Calculated properties

formula & case & functional & remark & principal ¹³⁹La hyperfine value (smallest in size) [MHz] & principal ¹³⁹La hyperfine value (middle in size) [MHz] & principal ¹³⁹La hyperfine value (largest in size) [MHz] \\
\hline
A-lanthanum oxide & lanthanum-site vanadium, charge +1, spin 1/2, about Cs symmetry, nucleus: La with 7 O at 2.33 to 2.72 Å, 3.4 Å from the atom with the most spin, mean of 2 alike & hybrid DFT (HSE06) & hardly checked against measurements for such a metal; the isotropic part lacks core polarization & 4.24 & 4.53 & 5.25 \\